First-principles data

Hf6 Pt3 Re2 W1 (space group Cmmm, #65) | SCAN | average DOS within approximately ±0.4 eV of the Fermi level: 0.481 states/eV per atom